Computed values

optB88-vdW on rev-vdW-DF2 geometries predicts that an ordered monolayer of the thiol C6H6S (R-SH → RS* + H*, R = phenyl, H* on a surface anion) on pristine (001) facet of monoclinic-phase ZrO2 (molecules packed at 3.73 per nm², 1 to a cell) (remark: not checked against measurements; the surface may rebuild to a lower form) has a reaction energy per molecule (from the uncoated surface and the gas, negative if favourable) of -1.74 eV.

LAK on r²SCAN geometries gives an O atom (bonded to 4 Zn; 3.03 Å from the defect) at an O vacancy holding one H (charge +1; as H on metal; the missing O was bonded to 1 In and 3 Zn; nearest metals Zn at 2.0 Å, Zn at 2.1 Å, In at 2.4 Å, Zn at 2.8 Å and Zn at 3.4 Å) in a-InZnO (In:Zn = 1:3) (remark: such values missed their lab check; a learned potential made the glass) a quadrupole coupling C_Q of ¹⁷O of -1.39 MHz.

HSE06-D3(BJ) on r²SCAN+rVV10 geometries gives one H atom on free-standing monolayer h-BN with a single N vacancy (the relaxed defect's two sides differ, and one is called the upper) (remark: r2SCAN+rVV10 missed the one such barrier measured; only between two bound sites, not for getting free; leaving the opening costs more; partly strain, at r2SCAN+rVV10's lattice constant) a barrier to pass through the sheet from where it lands (from above) of 1.84 eV and a barrier to pass through the sheet from where it lands (from below) of 1.84 eV.

DFT-r2SCAN predicts that interstitial Au in cubic La2O3 [Ia-3] (remark: the guest may have taken a host atom's site) has a distance from the Au atom to its nearest neighbour, O (charge -1) of 2.53 Å.

DFT-r2SCAN predicts that Mg at the Σ5 (210)[001] symmetric tilt grain boundary in fcc Al (substituting for Al, 2.8 solute atoms per nm²) has a shortest Mg-Al distance of 3.00 Å and an expansion normal to the boundary, relative to the clean one of 0.19 Å.

rev-vdW-DF2 gives the band of the bend of SiH bonded to three Si (2 modes per cell) at the reacting site before the step N-H* + SiMe3(NMe2) → N-SiMe3* + HNMe2 on Si(100)-(2×1), with one NH2 and one H on each dimer, and every NH2 on the same side of the row (1.2 nm² cell) (remark: not checked against measurements) an infrared intensity (per cell, field normal to the surface) of 0.4 km/mol.

DFT-HSE06 gives the zinc-yttrium pair (Zn(Al)–Y(Al)) in sapphire (Al2O3) (charge +1, spin 1, about C1 symmetry, nucleus: O with 3 Al at 1.89 to 1.96 Å, 2.79 Å from the atom with the most spin) an isotropic ¹⁷O hyperfine coupling a of -26.8 MHz, an axial ¹⁷O hyperfine coupling b (A∥ = a + 2b) of -54.0 MHz, a quadrupole coupling eQVzz/h of ¹⁷O of -10.7 MHz, a field-gradient asymmetry η of 0.21, a net spin on the atom (in its Voronoi cell) of 0.674 electrons and a net s spin on the atom (in its PAW sphere) of 0.012 electrons.

PBEsol ΔSCF on r²SCAN+rVV10 geometries predicts that a surface Ta atom (bonded to 10 Ta, and to F of the adsorbate; level with the adsorbate-free surface's top heavy atom; one of 4 alike) beside reacted MoF6 (split into F4Mo (on Ta) and 2 × F (on Ta)) on clean Ta(110) (surface coverage 0.81 nm⁻²) (remark: its lab check passed, but had no case like this; other products may be lower) has a core-level Ta 4f7/2 binding energy (from the Fermi level, calibrated to one measured line) of 22.07 eV and a core-level Ta 4f7/2 binding-energy shift (relative to the substrate's own line) of 0.50 eV.